First-principles data

With r2SCAN, we obtain for BaAg2SiS3Se in Cmm2 an enthalpy of formation of -1.0 eV per atom. With r2SCAN, we obtain for InAl₇N₂Sb₆ in Pmm2 (remark: doubtful: it relaxed to a cell whose proportions differ from the given one's by over 8%) an enthalpy of formation of -0.1 eV per atom.